Computed values

## BiSbTe3, free-standing 2D crystal, +1% biaxial strain in its plane
PBEsol results
electron affinity χ: 4.5 eV

## GaSBr, sheet, +1% biaxial strain in its plane
PBEsol results
electron affinity χ: 4.9 eV

## Sn4S3Se, sheet
RPBE results
remark: doubtful
electron affinity χ: 3.1 eV

## titanium dibromide, free-standing 2D crystal, +2.4% uniaxial strain along a shortest lattice vector
PBEsol+SOC results
electron affinity χ: 4.2 eV